At the MACE-MPA-0 (machine-learned potential) level, Cd3Hg2S6Zn [P3m1] shows a shear modulus (Hill average) of 15.95 GPa, a Young's modulus (Hill average) of 43.34 GPa, an elastic constant C11 of 70.92 GPa, an elastic constant C12 of 42.72 GPa, an elastic constant C13 of 35.43 GPa and an elastic constant C33 of 93.73 GPa. At the MACE-MPA-0 (machine-learned potential) level, BaBiNaO6Ti [F-43m] shows a shear modulus (Hill average) of 74.21 GPa, a Young's modulus (Hill average) of 186.3 GPa, an elastic constant C11 of 247.8 GPa, an elastic constant C12 of 66.16 GPa, an elastic constant C44 of 64.81 GPa and a Poisson's ratio (Hill average) of 0.255. At the r2SCAN level, Br3CdNa [R-3] shows a shear modulus (Hill average) of 9.14 GPa, a Young's modulus (Hill average) of 24.49 GPa, an elastic constant C11 of 39.95 GPa, an elastic constant C12 of 21.43 GPa and an elastic constant C13 of 18.16 GPa. At the PET-OMat-S (machine-learned potential) level, AuCoRu2 [P4/mmm] shows a shear modulus (Hill average) of 79.98 GPa, a Young's modulus (Hill average) of 213.1 GPa, an elastic constant C11 of 328.6 GPa, an elastic constant C12 of 149.7 GPa, an elastic constant C13 of 176.2 GPa and an elastic constant C33 of 250.3 GPa. According to MACE-MPA-0 (machine-learned potential), CeCuGe2Mn [I-4m2] has a shear modulus (Hill average) of 50.33 GPa, a Young's modulus (Hill average) of 126.0 GPa, an elastic constant C11 of 139.5 GPa, an elastic constant C12 of 49.99 GPa, an elastic constant C13 of 61.83 GPa and an elastic constant C33 of 137.2 GPa. According to PBEsol, β-cristobalite-type GeO2 [I-42d] has a shear modulus (Hill average) of 17.54 GPa, a Young's modulus (Hill average) of 43.17 GPa, an elastic constant C11 of 59.35 GPa, an elastic constant C12 of -5.77 GPa and an elastic constant C13 of 22.54 GPa. In experiments on GeO2 (amorphous, vitreous), the Young's modulus is 43.3 GPa (298 K). In experiments on GeO2 (rutile, P42/mnm), the shear modulus is 150.9 GPa (293 K, Hill average of single-crystal elastic constants, ultrasonic pulse). At the MACE-MPA-0 (machine-learned potential) level, PdNi5B2 [Immm] shows a shear modulus (Hill average) of 64.29 GPa, a Young's modulus (Hill average) of 171.8 GPa, a Poisson's ratio (Hill average) of 0.337, a longitudinal speed of sound in a polycrystal of 5.595 km/s, a transverse speed of sound in a polycrystal of 2.777 km/s and an elastic Debye temperature of 423.8 K. According to PET-OMat-S (machine-learned potential), Ca3Ga4Pb2 [C2/m] has a shear modulus (Hill average) of 20.43 GPa, a Young's modulus (Hill average) of 51.98 GPa, a Poisson's ratio (Hill average) of 0.273, a longitudinal speed of sound in a polycrystal of 3.351 km/s, a transverse speed of sound in a polycrystal of 1.874 km/s and an elastic Debye temperature of 210.2 K. At the SevenNet-0 (machine-learned potential) level, Cs4SrCaMg2Bi4 [Ama2] (remark: doubtful: it relaxed to a cell whose proportions differ from the given one's by over 8%) shows a shear modulus (Hill average) of 7.81 GPa, a Young's modulus (Hill average) of 20.36 GPa, a highest zone-centre vibration of the computed cell of 184.1 cm⁻¹, an energy relative to the I-42m order of -4.614 meV/atom, a Poisson's ratio (Hill average) of 0.304 and a longitudinal speed of sound in a polycrystal of 2.405 km/s. At the MACE-MPA-0 (machine-learned potential) level, Pd6SbSi [P4/mmm] shows a shear modulus (Hill average) of 45.84 GPa, a Young's modulus (Hill average) of 125.3 GPa, an elastic constant C11 of 194.9 GPa, an elastic constant C12 of 143.4 GPa, an elastic constant C13 of 129.2 GPa and an elastic constant C33 of 215.5 GPa. At the PBEsol level, cubic double perovskite Ba2O6WZn shows a shear modulus (Hill average) of 62.58 GPa, a Young's modulus (Hill average) of 163.9 GPa, an elastic constant C11 of 197.6 GPa, an elastic constant C12 of 116.1 GPa and an elastic constant C44 of 83.45 GPa. According to SevenNet-0 (machine-learned potential), CoCu15 [P-6m2] has a shear modulus (Hill average) of 41.37 GPa, a Young's modulus (Hill average) of 113.2 GPa, an elastic constant C11 of 193.7 GPa, an elastic constant C12 of 117.1 GPa, an elastic constant C13 of 108.7 GPa and an elastic constant C33 of 228.3 GPa. According to PET-MAD-S 1.6 (machine-learned potential), LiAg3Cd2Ge2S4Se4 [C2] has a shear modulus (Hill average) of 15.12 GPa, a Young's modulus (Hill average) of 41.01 GPa, a Poisson's ratio (Hill average) of 0.356, a longitudinal speed of sound in a polycrystal of 3.710 km/s, a transverse speed of sound in a polycrystal of 1.755 km/s and an elastic Debye temperature of 203.3 K. At the PET-MAD-S 1.6 (machine-learned potential) level, Sc6Bi4SeS [C2] shows a shear modulus (Hill average) of 43.01 GPa, a Young's modulus (Hill average) of 105.7 GPa, a Poisson's ratio (Hill average) of 0.228, a longitudinal speed of sound in a polycrystal of 4.205 km/s, a transverse speed of sound in a polycrystal of 2.496 km/s and an elastic Debye temperature of 283.8 K. At the r2SCAN level, B6Bi3PSb2 [P3m1] shows a shear modulus (Hill average) of 78.77 GPa, a Young's modulus (Hill average) of 185.7 GPa, an elastic constant C11 of 205.5 GPa, an elastic constant C12 of 48.10 GPa, an elastic constant C13 of 31.31 GPa and an elastic constant C33 of 235.6 GPa. According to PET-MAD-S 1.6 (machine-learned potential), La2PdRh2Sn3 [Amm2] has a shear modulus (Hill average) of 22.98 GPa, a Young's modulus (Hill average) of 63.10 GPa, a Poisson's ratio (Hill average) of 0.373, a longitudinal speed of sound in a polycrystal of 3.674 km/s, a transverse speed of sound in a polycrystal of 1.654 km/s and an elastic Debye temperature of 194.2 K.